DFT results

BaGeSi5N8 in Cc by HSE06 -> average volume per atom 12.2 A^3/atom
TbNi2Si3 in I4/mmm by r2SCAN -> average volume per atom 15.0 A^3/atom
orthorhombic Se5 Zr1 in Cmcm by optB86b-vdW -> average volume per atom 26.2 A^3/atom
monoclinic F8 Ga4 H3 O4 Rb1 in Cm by HSE06 -> theoretical smallest direct band-gap energy Eg,dir 4.89 eV, theoretical Eg^SOC 4.82 eV
monoclinic Ge1 Li1 Mg7 O32 V15 in Cm by r2SCAN+U -> largest atomic magnetic moment 1.52 Bohr magnetons, magnetisation μ0M 0.00 T, magnetic energy difference ΔE = E_other − EFM (lowest-energy other order) -31 meV per magnetic atom
trigonal Hf1 N3 Y2 in P-3m1 by r2SCAN -> mass density 8.20 g/cc, energy above the lowest-energy combination of other phases 41 meV/atom, atomization energy per atom 6.77 eV atom⁻¹, DOS at the Fermi level 0.16 per eV per atom
tetragonal As2 Cu1 Ga3 Te2 in P-4m2 by r2SCAN+rVV10 -> mass density 5.71 g/cc, energy above the lowest-energy combination of other phases 16 meV/atom, atomization energy per atom 3.41 eV atom⁻¹
Cs2Ba2Ca3H8S2 in I4/mmm by HSE06 -> theoretical bandgap energy 3.51 eV